DFT results

We ran HISS on H interstitial in amorphous In-Ga-Zn-O (In:Ga:Zn = 5:1:6) (162-atom supercell, sample 4, EF at the CBM, referenced to ½H₂) (remark: a learned potential made the glass; the activation energy is too high, to judge by measurements) and found that its sum of the lowest formation energy and the long-range migration barrier, charge +1 is 0.47 eV.

When interstitial H in amorphous InGaZnO4 of low density (4.75 g/cm³) (168-atom sample no. 8, Fermi level at the conduction band minimum, against ½H2) is calculated with HISS (remark: a learned potential made the glass; the activation energy is too high, to judge by measurements), the sum of the lowest formation energy and the long-range migration barrier, charge +1 is 0.97 eV.

We ran DFT (r2SCAN) on interstitial H in amorphous In-Ga-Zn oxide (In:Ga:Zn = 1:3:6) (154-atom sample no. 3, Fermi level at the conduction band minimum, against ½H2) (remark: a learned potential made the glass; the activation energy is too high, to judge by measurements) and found that its sum of the lowest formation energy and the long-range migration barrier, charge +1 is 0.28 eV.

When oxygen vacancy in 1:3:2 amorphous In-Ga-Zn oxide (In:Ga:Zn cation ratio) (168-atom supercell, sample 7, EF at the CBM, referenced to ½O₂) is calculated with DD-PBE0 (remark: a learned potential made the glass; not checked against measurements), the sum of the lowest formation energy and the long-range migration barrier, charge +2 is 5.74 eV.

When oxygen vacancy in amorphous In–Ga–O (In:Ga = 1:2) (180-atom supercell, sample 1, EF at the CBM, referenced to ½O₂) is calculated with hybrid DFT (HSE06) (remark: a learned potential made the glass; not checked against measurements; a lower path may be missing), the sum of the lowest formation energy and the long-range migration barrier, charge +2 is 3.54 eV.

When oxygen vacancy in 1:2:1 amorphous In-Ga-Zn oxide (In:Ga:Zn cation ratio) (171-atom supercell, sample 1, EF at the CBM, referenced to ½O₂) is calculated with DD-PBE0 (remark: a learned potential made the glass; not checked against measurements), the sum of the lowest formation energy and the long-range migration barrier, charge +2 is 4.86 eV.

We ran HISS on oxygen vacancy in amorphous In–Zn–O (In:Zn = 2:1) (168-atom supercell, sample 8, EF at the CBM, referenced to ½O₂) (remark: a learned potential made the glass; not checked against measurements; the highest saddle's energy is only estimated; corrected for the glass's own relaxation) and found that its sum of the lowest formation energy and the long-range migration barrier, charge +2 is 3.70 eV.

We ran HISS on oxygen vacancy in amorphous In–Ga–O (In:Ga = 3:1) (180-atom supercell, sample 5, EF at the CBM, referenced to ½O₂) (remark: a learned potential made the glass; not checked against measurements; corrected for the glass's own relaxation) and found that its sum of the lowest formation energy and the long-range migration barrier, charge +2 is 3.68 eV.